Calculated properties

orthorhombic Hf0.5Zr0.5O2(100) film on an amorphous SiO2 substrate, Hf atom (bonded to 6 O at 1.94 to 2.59 Å and 1 Si at 2.96 Å; 2.0 Å from the defect's centre; 1.3 Å into the orthorhombic Hf0.5Zr0.5O2 from the interface) at an O vacancy (charge 0; 0.4 Å into the orthorhombic Hf0.5Zr0.5O2 from the interface) in a stack
functional: r2SCAN ΔSCF on HSE06 geometries
remark: atoms' shifts narrowly missed their lab check; one small model of the interface; the alloy is an ordered stand-in; the frozen core made Hf's shifts 21% too large in test molecules
ΔBE (Hf 4f, same atom, with defect minus without): -0.24 eV

Al on Ga's site near the interface of amorphous Al2O3 on amorphous InGaZnO4, 0.3 Å into the amorphous InGaZnO4 from interface 2, at a site bonded to 5 O
functional: r2SCAN meta-GGA
remark: one site in one model; the glass itself may hold the carrier; involves a charge at which the stack's own anions bond to each other; not converged with the cell's size; the same calculation in HSE06 missed its lab check
thermodynamic charge-state transition energy (+2/0) measured from the valence band top of amorphous InGaZnO4: 0.47 eV

TiSi (#62), bismuth diffusion via vacancies, Si-site substitution plus Si vacancy, b < c < a cell convention
functional: PBEsol on r2SCAN geometries
remark: not checked against measurements
solute–vacancy binding enthalpy at 0 K (positive when the pair is bound): 1.28 eV

β-Si3N4, substitutional carbon impurity at the silicon site paired with a substitutional titanium impurity at the silicon site, charge -3, spin 1/2, about C1 symmetry, nucleus: Si with 4 N at 1.65 to 1.75 Å, 3.08 Å from the atom with the most spin
functional: DD-PBE0 on HSE06 geometries
remark: the isotropic part lacks core polarization
isotropic HFCC of ²⁹Si: -18.5 MHz
axial component b of the ²⁹Si hyperfine tensor (A∥ = a + 2b): -1.16 MHz

clean (-111)-oriented monoclinic HfO2 surface, O atom (in C3H5O2; bonded to C, and to Hf of the surface; one of 2 alike) of reacted EtCOOH (split into C3H5O2 (on Hf) and H (on O)), adsorbate coverage of 0.76 per nm²
functional: HSE06 ΔSCF on r2SCAN+rVV10 geometries
remark: not checked against measurements; other products may be lower
gas-phase-referenced O 1s CLS (EtCOOH, O bonded to C): -0.91 eV

(101) surface of α-cristobalite SiO2 with a single-silanol density of 4.9 nm⁻², surface O atom (bonded to Si, and to V of the adsorbate; 0.3 Å below the adsorbate-free surface's top heavy atom) beside the adsorbed product of the step O-VO(OiPr)2* + H2O → O-V(OH)2(OiPr)2* (earlier: VO(OiPr)3 binds at O-H and loses OiPr as iPrOH), adsorbate coverage of 0.61 per nm²
functional: r2SCAN on r2SCAN+rVV10 geometries
remark: the product may have lower forms
Bader effective charge of oxygen in the ground state: -1.35 e
final-state Bader charge of O, including the core-hole charge: -0.83 e

amorphous In-Zn oxide (In:Zn = 1:2), In atom (bonded to 5 O; to 4 O without the defect; 3.84 Å from the defect) at an O vacancy (charge +2; the missing O was bonded to 1 In and 3 Zn; nearest metals Zn at 1.6 Å, Zn at 2.2 Å, Zn at 2.2 Å, In at 3.2 Å and In at 3.3 Å)
functional: r2SCAN meta-GGA
remark: not checked against measurements; a learned potential made the glass; includes a lasting rearrangement of the glass; without the cell's charged background, about 0.2 eV higher per unit of positive charge; with the core hole its sign may differ
initial-state indium 1s core-electron binding energy minus its mean value in the film without defects: 0.20 eV
In 1s binding energy shift in the initial-state approximation, relative to the same atom without the defect: 0.05 eV

monoclinic HfO2(001) on amorphous SiO2, O atom (bonded to 4 Hf at 2.18 to 2.23 Å; 3.1 Å from the defect's centre; 2.6 Å into the monoclinic HfO2 from the interface) at an O vacancy (charge 0; 0.8 Å into the monoclinic HfO2 from the interface) in a stack
functional: r2SCAN ΔSCF on HSE06 geometries
remark: atoms' shifts narrowly missed their lab check; one small model of the interface
E_B(O 1s) − mean E_B(O 1s, interior of defect-free monoclinic HfO2): 0.01 eV